Simulation summary

Task: estimate the harmonic transition-state theory on RPBE//rev-vdW-DF2 result for the reaction Ru(PF3)2* → Ru(PF3)* + PF3* on Ru/Si-terminated CsCl-type RuSi(110) precovered with 14.4 Si per nm² (0.97 nm² cell) (remark: an adsorbed state may be short-lived; the barrier may be too high, as the path starts above the reactants' lowest state; the surface itself rearranges).
Answer: log10 of the reverse rate constant in s⁻¹ at 300 °C, per site at unit coverages 0.8

Q: What does harmonic transition-state theory on rev-vdW-DF2 give for the elementary step N2* → 2 N* on Ti5Si3(0001) with mixed Si/Ti termination (remark: this method missed its lab check on barriers; the program warned about an electronic state; an adsorbed atom has sunk below the surface)?
A: The log10 of the reverse rate constant in s⁻¹ at 300 °C, per site at unit coverages is -47.2.

Q: What does harmonic transition-state theory on RPBE//rev-vdW-DF2 give for N2O* → N2* + O* on Rh(111) at a MeCp precoverage of 1.9 nm⁻² (periodic surface cell of 1.57 square nanometres)?
A: The log10 of the reverse rate constant in s⁻¹ at 300 °C, per site at unit coverages is -9.2 and the log10(sr) at 300 °C, with sr the reactive sticking coefficient without blocking by the layer is -4.7.

Q: What does harmonic transition-state theory on RPBE//rev-vdW-DF2 give for SiH2Cl2* → SiHCl2* + H* over Si-terminated Mo3Si(110) in the presence of 3.7 PF3 per nm² (periodic surface cell of 1.35 square nanometres) (remark: the layer rearranges into a higher form than its reference, and a lower one may exist)?
A: The log10 of the reverse rate constant in s⁻¹ at 300 °C, per site at unit coverages is 9.8 and the log10(sr) at 300 °C, with sr the reactive sticking coefficient without blocking by the layer is -10.3.